Rh2Ni3, (0001) film, about 10 Å thick ({111} on the underlying cubic axes), with Co for the outermost Ni
functional: HISS
theoretical band gap: 0.00 eV

USb (Pm-3m), As substituting for Sb, 1 in 16
functional: DFT-LDA
substitution energy: -0.62 eV